Formula	Case	Theory	Remark	Result
AlH₂(Me-amd) on NiAl(110) terminated by both Al and Ni	Me-amd: N,N'-dimethylacetamidinate	r2SCAN+rVV10//rev-vdW-DF2	the same calculation in rev-vdW-DF2 missed its lab check on binding energies	ΔG of adsorption at 200 °C and a pressure of 10 Pa, harmonic adsorbate model -1.27 eV; ΔG of adsorption at 300 °C and a pressure of 10 Pa, harmonic adsorbate model -1.00 eV; ΔG of adsorption at 400 °C and a pressure of 10 Pa, harmonic adsorbate model -0.73 eV
clean, stepped (001) surface of silicon (2×1, SB steps, rebonded edge)	reaction Ge2H6(g) → Ge2H5* + H* (dissociative adsorption) at two neighbouring rebonded atoms at a step's foot (bare Si and bare Si), 4.73 nm² slab cell	transition-state theory on r2SCAN+rVV10	this method missed its lab check on barriers; other bonds change too; the steps were kept buckled, though a level form with spins is lower in some methods	log10 of the rate constant in s⁻¹ from the adsorbed state at 400 °C 11.3; log10 of the rate constant in s⁻¹ from the adsorbed state at 600 °C 11.5; log10 of the rate constant in s⁻¹ from the adsorbed state at 800 °C 11.7; log10 of the rate constant in s⁻¹ from the adsorbed state at 1000 °C 11.7
vacuum-separated Hf₀.₅Zr₀.₅O₂ (010) slab containing 6 cation planes and constructed from the non-centrosymmetric orthorhombic structure (space group Pca2_1)	1:1 replacement of O with NH on both faces, 1 per face per 27 Å² cell, Hf and Zr occupying alternate planes, polar along c	HSE06 on r2SCAN+rVV10 geometries	not checked against measurements	γ_surf (mean of both faces, relative to the crystal and free NH3 and H2O at 0 K) 2.49 J m-2; excess energy over the bulk monoclinic (P21/c) polymorph and free NH₃ and H₂O molecules at 0 K 755.4 meV per cation; ΔE_bulk of the parent phase relative to the m-phase (P21/c) 66.5 meV per cation; energy per O-to-NH exchange on the clean film by reaction with NH₃ and loss of H₂O (products minus reactants) 1.102 eV
SiCl₄ adsorbed on low-cristobalite SiO₂(101) with a surface F density of 4.9 nm⁻²	molecular adsorption, coverage 0.61 nm⁻²	rev-vdW-DF2//r2SCAN+rVV10	not checked against measurements	ΔE_ads (negative means binding) -0.30 eV